Computed values

[DD-PBE0 + transition-state theory with r²SCAN prefactors] V_O in a-InGaZnO4 (cooling rate 3 K/ps), 168-atom sample no. 6 (remark: a learned potential made the glass; not checked against measurements): activation energy of the defect's diffusivity (charge +2, 100 to 400 °C) = 1.47 eV, log10 of the diffusivity's Arrhenius prefactor in cm²/s (charge +2, 100 to 400 °C) = -1.4
[HSE06 (relaxed in HSE06) + transition-state theory with r²SCAN prefactors] O vacancy in amorphous In–Zn–O with a cation ratio In:Zn of 2:1, 168-atom sample no. 6 (remark: a learned potential made the glass; not checked against measurements): activation energy of the defect's diffusivity (charge +2, 100 to 400 °C) = 0.90 eV, log10 of the diffusivity's Arrhenius prefactor in cm²/s (charge +2, 100 to 400 °C) = -1.5
[HISS + transition-state theory with r²SCAN prefactors] H_i defect in amorphous In-Ga-Zn oxide, cation ratio In:Ga:Zn = 2:1:2, 161-atom sample no. 3 (remark: a learned potential made the glass; the activation energy is too high, to judge by measurements): activation energy of the defect's diffusivity (charge +1, 100 to 400 °C) = 1.10 eV, log10 of the diffusivity's Arrhenius prefactor in cm²/s (charge +1, 100 to 400 °C) = -1.6
[HSE06 (relaxed in HSE06) + transition-state theory with r²SCAN prefactors] O vacancy in amorphous In–Zn–O with a cation ratio In:Zn of 1:5, 150-atom sample no. 2 (remark: a learned potential made the glass; not checked against measurements; a lower path may be missing): activation energy of the defect's diffusivity (charge +2, 100 to 400 °C) = 1.77 eV, log10 of the diffusivity's Arrhenius prefactor in cm²/s (charge +2, 100 to 400 °C) = -0.3
[DD-PBE0 + transition-state theory with r²SCAN prefactors] interstitial H in amorphous In-Zn oxide (In:Zn = 1:1), mean over samples (remark: a learned potential made the glass; the activation energy is too high, to judge by measurements): activation energy of the defect's diffusivity (charge +1, 100 to 400 °C) = 1.16 eV
[HSE06 + transition-state theory with r²SCAN prefactors] H_i defect in amorphous In-Ga-Zn oxide, cation ratio In:Ga:Zn = 1:1:2, 162-atom sample no. 3 (remark: a learned potential made the glass; the activation energy is too high, to judge by measurements): activation energy of the defect's diffusivity (charge +1, 100 to 400 °C) = 1.03 eV, log10 of the diffusivity's Arrhenius prefactor in cm²/s (charge +1, 100 to 400 °C) = -1.5